Simulation summary

[PBE+D3] antifluorite Li2Te (space group Fm-3m, no. 225) (remark: doubtful): orientationally averaged effective hole mass (harmonic average) = 0.369 m_e
[PBE] baddeleyite (ZrO2) (remark: doubtful): orientationally averaged effective hole mass (harmonic average) = 2.570 m_e